{"compound": "gaseous GeH2(NCMe)⁻", "system": "doublet, in loosely held pieces, anion of: (acetonitrile)dihydridogermanium", "method": "ωB97X-D3(BJ)", "minimum internuclear distance r_min(Ge–H) [Å]": 1.620, "Ge–N distance [Å]": 6.252}
{"compound": "gaseous Ge2H6⁻", "system": "doublet, anion of: digermane", "method": "ωB97X-D3(BJ)", "remark": "the ion is at best metastable", "smallest germanium–hydrogen internuclear separation (central atom to ligand) [Å]": 1.569, "longest center-to-ligand Ge–H distance [Å]": 1.619, "Ge–Ge distance [Å]": 2.676, "smallest Ge-Ge-H angle (at the central atom) [degrees]": 102, "largest Ge-Ge-H angle (at the central atom) [degrees]": 145, "smallest H-Ge-H angle (at the central atom) [degrees]": 100}
{"compound": "gaseous GeH2(NH2)⁻", "system": "singlet, anion of: amidodihydridogermanium", "method": "ωB97X-D3(BJ)", "smallest germanium–hydrogen internuclear separation (central atom to ligand) [Å]": 1.611, "longest center-to-ligand Ge–H distance [Å]": 1.630, "Ge–N distance [Å]": 1.961, "H-Ge-H bond angle [degrees]": 92, "smallest angle between Ge–H and Ge–N bonds at the same Ge atom [degrees]": 96, "widest H–Ge–N angle [degrees]": 99}
{"compound": "gaseous GeH2(thf)", "system": "name: dihydrido(tetrahydrofuran)germanium", "method": "ωB97X-D3(BJ)", "smallest germanium–hydrogen internuclear separation (central atom to ligand) [Å]": 1.592, "longest center-to-ligand Ge–H distance [Å]": 1.602, "Ge–O distance [Å]": 2.139, "H-Ge-H bond angle [degrees]": 93, "θ_H-Ge-O [degrees]": 87}